Hg₂SnCl₆ (No. 12); DFT-r2SCAN; mass density: 4.43 g/cm^3; ΔE vs. competing phases: 33 meV atom⁻¹; atomization energy per atom: 2.24 eV atom⁻¹